Simulation summary

Calculations on the TiMoN2O2(001) surface in C2/m, no. 12 (12.6 Å thick) with GGA-PBEsol yield an average nearest-neighbour interatomic distance of 1.840 angstrom, a slab thickness d between the centres of the outermost atoms of 10.92 angstrom and a closest atom–atom distance of 1.724 angstrom. Calculations on a freestanding sheet of Zr2V2S3Se5 with GGA-PBEsol yield a magnetic moment per atom of 0.16 Bohr magnetons per atom. Calculations on gallium on the tin site in zinc metastannate in C2/m, no. 12 (x_Ga = 25%) with GGA-PBE (remark: doubtful) yield a cell parameter along the c axis of 8.325 angstrom. Calculations on the hafnium titanate(010) surface in P2_1/m, no. 11 (3.6 Å thick) with GGA-PBE yield an average nearest-neighbour interatomic distance of 1.874 angstrom, a slab thickness d between the centres of the outermost atoms of 2.623 angstrom and a closest atom–atom distance of 1.810 angstrom. With r²SCAN, we obtain for niobium on the tungsten site (site 2 of 4) in W2SeTe3 in Pm, no. 6 (x_Nb = 25%) a N(E) within ~0.4 eV of EF of 0.307 states/eV per atom. Calculations on niobium on the molybdenum site in sodium molybdate in I4_1/amd, no. 141 (sublattice concentration 1/4) with r²SCAN yield an a of 6.417 angstrom, a cell parameter along the c axis of 9.107 angstrom, a mean dopant-site bond length (CN = 4) of 1.856 angstrom and a relative change in mean atomic volume of 1.062 %. With GGA-PBE, we obtain for a film with its surfaces parallel to the (001) planes of palladium (approximately 10 Å thick, with Pt on the outermost Pd sites) a theoretical Eg of 0.00 eV. With SevenNet-0 (machine-learned potential), we obtain for a neutral vacant oxygen site (site 2 of 6) in Ba2SrTi3O9 (barium strontium titanium oxide) in P4mm, no. 99 (30-atom supercell, referenced to the pure elements) an E_form of 4.84 eV.